| formula | symmetry | system | functional | remark | surface energy [J m⁻²] |
|---|---|---|---|---|---|
| (100)-oriented orthorhombic Zr5Si2Sb2 surface | Cmce | - | r²SCAN | - | 0.80 |
| (101)-oriented orthorhombic LaPS surface | Pnma | - | r2SCAN+rVV10 | - | 0.76 |
| (001)-oriented monoclinic La4PdCu3 surface | Pm | - | LDA | - | 1.12 |
| (102)-oriented orthorhombic MnFe4 surface | Fmmm | - | r²SCAN | - | 2.24 |
| (010)-oriented orthorhombic KNaGeO3 surface | Pna2_1 | - | r²SCAN | - | 0.48 |
| (012)-oriented monoclinic BaPd2Bi2 surface | P2_1/m | - | r²SCAN | perhaps lowered by a distortion | 0.66 |
| (105)-oriented tetragonal Th3Cu4P4O2 surface | I4/mmm | - | r²SCAN | - | 1.06 |
| BPS4 | I222 | (010) surface | r2SCAN+rVV10 | - | 0.14 |